{"compound": "monoclinic Li₂Cu₂(SO₄)₃", "space_group": "C2/c, No. 15", "method": "r2SCAN+U", "E_f [eV atom⁻¹]": -1.60}
{"compound": "tetragonal Gd₂ReO₅", "space_group": "I4/m, No. 87", "method": "DFT (r2SCAN)", "E_f [eV atom⁻¹]": -3.01}
{"compound": "Rb4PtP2", "space_group": "R-3m", "method": "r2SCAN+rVV10", "E_f [eV atom⁻¹]": -0.47}
{"compound": "rhombohedral Li₃PaPu₃S₈", "space_group": "R3̄m, No. 166", "method": "DFT (r2SCAN)", "E_f [eV atom⁻¹]": -1.91}
{"compound": "triclinic BaAg₂RhCl₈", "space_group": "P1̄, No. 2", "method": "r2SCAN+rVV10", "E_f [eV atom⁻¹]": -1.27}
{"compound": "monoclinic KAgCrCl₆", "space_group": "C2, No. 5", "method": "r2SCAN+U+rVV10", "E_f [eV atom⁻¹]": -1.27}
{"compound": "monoclinic YAgGe₂S₆", "space_group": "C2/c, No. 15", "method": "DFT (r2SCAN)", "E_f [eV atom⁻¹]": -0.82}
{"compound": "cubic Sm₃Ni₆Ga₂", "space_group": "Im3̄m, No. 229", "method": "DFT (r2SCAN)", "E_f [eV atom⁻¹]": -0.48}
{"compound": "orthorhombic NaSrPaO₄", "space_group": "Imma, No. 74", "method": "DFT (r2SCAN)", "E_f [eV atom⁻¹]": -3.18}
{"compound": "Sc4Co2NiGa", "space_group": "R-3m", "method": "DFT (r2SCAN)", "E_f [eV atom⁻¹]": -0.45}
{"compound": "Ba2PdAu7", "space_group": "P-4m2", "method": "DFT (r2SCAN)", "E_f [eV atom⁻¹]": -0.51}
{"compound": "YS2Cl2", "space_group": "P-1", "method": "r2SCAN+rVV10", "E_f [eV atom⁻¹]": -1.78}
{"compound": "monoclinic Cu₂MnSnTe₂Se₂", "space_group": "C2, No. 5", "method": "r2SCAN+rVV10", "E_f [eV atom⁻¹]": -0.35}
{"compound": "trigonal KYMgBr₆", "space_group": "P3̄1c, No. 163", "method": "r2SCAN+rVV10", "E_f [eV atom⁻¹]": -1.96}
{"compound": "ThCr2Si2-type TbIr₂Si₂", "method": "DFT (r2SCAN)", "E_f [eV atom⁻¹]": -1.19}
{"compound": "C16H16FN3O4", "space_group": "P-1", "method": "r2SCAN+rVV10", "E_f [eV atom⁻¹]": -0.27}
{"compound": "tetragonal CaPd₉In₂", "space_group": "P4/mmm, No. 123", "method": "DFT (r2SCAN)", "E_f [eV atom⁻¹]": -0.48}
{"compound": "orthorhombic Cs₃ZnSn₄", "space_group": "Pmmn, No. 59", "method": "DFT (r2SCAN)", "E_f [eV atom⁻¹]": -0.31}
{"compound": "rhombohedral Tl₃Y₃HfS₈", "space_group": "R3̄m, No. 166", "method": "r2SCAN+rVV10", "E_f [eV atom⁻¹]": -1.74}
{"compound": "monoclinic Ce₄RhBr₅", "space_group": "C2/m, No. 12", "method": "r2SCAN+U", "E_f [eV atom⁻¹]": -1.74}
{"compound": "orthorhombic SrLaO₂Br", "space_group": "Cmcm, No. 63", "method": "DFT (r2SCAN)", "E_f [eV atom⁻¹]": -3.17}
{"compound": "CuTa4Se8", "space_group": "P63/mmc", "method": "DFT (r2SCAN)", "E_f [eV atom⁻¹]": -0.86}
{"compound": "monoclinic RbAlTi₃O₈", "space_group": "Cm, No. 8", "method": "DFT (r2SCAN)", "E_f [eV atom⁻¹]": -3.19}
{"compound": "monoclinic Au₆Ga₂Al", "space_group": "C2/m, No. 12", "method": "DFT (r2SCAN)", "E_f [eV atom⁻¹]": -0.15}
{"compound": "CaNiPu2N4", "space_group": "Cmcm", "method": "DFT (r2SCAN)", "E_f [eV atom⁻¹]": -1.10}
{"compound": "orthorhombic Ca₂Ni₃Si₅", "space_group": "Ibam, No. 72", "method": "DFT (r2SCAN)", "E_f [eV atom⁻¹]": -0.60}
{"compound": "Cs3Np2OCl10", "space_group": "I4/mmm", "method": "r2SCAN+rVV10", "E_f [eV atom⁻¹]": -2.37}
{"compound": "tetragonal MnCu₄Zn₅", "space_group": "P4/mmm, No. 123", "method": "DFT (r2SCAN)", "E_f [eV atom⁻¹]": -0.10}
{"compound": "triclinic FeV₅O₁₂", "space_group": "P1, No. 1", "method": "r2SCAN+U", "E_f [eV atom⁻¹]": -2.29}
{"compound": "triclinic Au(O₂)F₄", "space_group": "P1̄, No. 2", "method": "r2SCAN+rVV10", "E_f [eV atom⁻¹]": -0.79}
{"compound": "NiGe2", "space_group": "Cmce", "method": "DFT (r2SCAN)", "E_f [eV atom⁻¹]": -0.09}
{"compound": "Ca3ZnIn3", "space_group": "C2/m", "method": "DFT (r2SCAN)", "E_f [eV atom⁻¹]": -0.50}